TaMoPt6 [Pmm2]
functional: r2SCAN
nearest neighbours (Pt–Pt): 2.72 Å
nearest neighbours (Mo–Pt): 2.74 Å
nearest neighbours (Ta–Pt): 2.76 Å

Cs2LuF5 [#12]
functional: r2SCAN
nearest neighbours (Lu–F): 2.09 Å
nearest neighbours (Cs–F): 2.98 Å

Nb5VRh2 [P-4m2]
functional: r2SCAN
nearest neighbours (Nb–V): 2.53 Å
nearest neighbours (Nb–Nb): 2.54 Å
nearest neighbours (Nb–Rh): 2.82 Å

Rb2CaFeF6 [#139]
functional: r2SCAN+U
nearest neighbours (Fe–F): 2.01 Å
nearest neighbours (Ca–F): 2.22 Å
nearest neighbours (Rb–F): 3.04 Å

Li2PdP4O12 [P-1]
functional: r2SCAN
nearest neighbours (P–O): 1.46 Å
nearest neighbours (Li–O): 1.94 Å
nearest neighbours (Pd–O): 2.01 Å

Ba3Bi2ThO9 [#164]
functional: r2SCAN
nearest neighbours (Bi–O): 2.18 Å
nearest neighbours (Th–O): 2.26 Å
nearest neighbours (Ba–O): 3.02 Å

La4GePTe2 [P2/m]
functional: r2SCAN+rVV10
nearest neighbours (La–P): 3.03 Å
nearest neighbours (La–Ge): 3.04 Å
nearest neighbours (La–Te): 3.28 Å

MgRh2In [#225]
functional: r2SCAN
nearest neighbours (Mg–Rh): 2.72 Å
nearest neighbours (Rh–In): 2.72 Å